Computed values

Crystal & Symmetry & System & Theory & Remark & Result \\
\hline
Sr2ZnO3 & P-3m1 & on the lattice of Ca2ZnO3 & SevenNet-0+D3(BJ) (machine-learned potential) & - & shear modulus (Hill average) 40.18 GPa; Young's modulus (Hill average) 113.6 GPa; elastic constant C11 246.0 GPa; elastic constant C12 213.1 GPa; elastic constant C13 196.4 GPa; elastic constant C33 284.7 GPa \\
Ga$_2$AlP$_2$As & I4/mmm & - & GFN1-xTB (tight binding) & - & shear modulus (Hill average) 29.27 GPa; Young's modulus (Hill average) 78.38 GPa; elastic constant C11 115.9 GPa; elastic constant C12 73.78 GPa; elastic constant C13 50.51 GPa; elastic constant C33 148.9 GPa \\
Hf$_2$Pt$_3$Cu$_3$ & Pmmm & - & MACE-MPA-0 (machine-learned potential) & - & shear modulus (Hill average) 60.26 GPa; Young's modulus (Hill average) 162.8 GPa; Poisson's ratio (Hill average) 0.351; longitudinal speed of sound in a polycrystal 4.140 km/s; transverse speed of sound in a polycrystal 1.983 km/s; elastic Debye temperature 267.1 K \\
CoRuNi2Cu8 & I4/mmm & - & MACE-MPA-0 (machine-learned potential) & - & shear modulus (Hill average) 56.83 GPa; Young's modulus (Hill average) 151.4 GPa; elastic constant C11 187.4 GPa; elastic constant C12 140.0 GPa; elastic constant C13 128.6 GPa; elastic constant C33 183.5 GPa \\
YAgSe$_2$ & C2/m & - & PET-OMAD-S (machine-learned potential) & - & shear modulus (Hill average) 19.11 GPa; Young's modulus (Hill average) 49.97 GPa; Poisson's ratio (Hill average) 0.308; longitudinal speed of sound in a polycrystal 3.414 km/s; transverse speed of sound in a polycrystal 1.800 km/s; elastic Debye temperature 205.0 K \\
Hf$_2$PtTe$_6$ & R$\bar{3}$ & - & r2SCAN+D3(BJ) & - & shear modulus (Hill average) 14.08 GPa; Young's modulus (Hill average) 35.78 GPa; elastic constant C11 67.23 GPa; elastic constant C12 22.53 GPa; elastic constant C13 12.06 GPa; elastic constant C33 29.47 GPa \\
Ir$_5$Ni$_3$ & I$\bar{4}$m2 & - & MACE-MPA-0 (machine-learned potential) & - & shear modulus (Hill average) 134.0 GPa; Young's modulus (Hill average) 351.8 GPa; elastic constant C11 442.3 GPa; elastic constant C12 247.0 GPa; elastic constant C13 244.6 GPa; elastic constant C33 463.2 GPa \\
Mg$_2$SnZnO$_4$ & P2/m & - & MACE-MPA-0 (machine-learned potential) & doubtful: the cell is unstable against strain in DFT & shear modulus (Hill average) 39.08 GPa; Young's modulus (Hill average) 104.4 GPa; Poisson's ratio (Hill average) 0.335; longitudinal speed of sound in a polycrystal 5.476 km/s; transverse speed of sound in a polycrystal 2.727 km/s; elastic Debye temperature 401.1 K \\
Al2SSe2 & P-3m1 & - & r2SCAN+rVV10 & - & shear modulus (Hill average) 18.74 GPa; Young's modulus (Hill average) 48.80 GPa; elastic constant C11 130.5 GPa; elastic constant C12 58.82 GPa; elastic constant C13 8.58 GPa \\
Sr$_2$Au$_3$ZnGa$_4$ & P$\bar{4}$m2 & - & PET-OMat-S (machine-learned potential) & - & shear modulus (Hill average) 9.84 GPa; Young's modulus (Hill average) 27.95 GPa; elastic constant C11 85.64 GPa; elastic constant C12 32.52 GPa; elastic constant C13 52.80 GPa; elastic constant C33 82.10 GPa \\
BeHg$_3$S$_4$ & P$\bar{4}$3m & - & PET-MAD-S 1.6 (machine-learned potential) & - & shear modulus (Hill average) 23.24 GPa; Young's modulus (Hill average) 62.19 GPa; elastic constant C11 83.34 GPa; elastic constant C12 54.42 GPa; elastic constant C44 31.93 GPa; Poisson's ratio (Hill average) 0.338 \\
Al$_3$Se$_2$S & C2/c & - & PET-MAD-S 1.6 (machine-learned potential) & - & shear modulus (Hill average) 36.03 GPa; Young's modulus (Hill average) 91.44 GPa; highest zone-centre vibration of the computed cell 332.8 cm⁻¹; energy relative to the Immm order 1.148 meV/atom; Poisson's ratio (Hill average) 0.269; longitudinal speed of sound in a polycrystal 5.339 km/s \\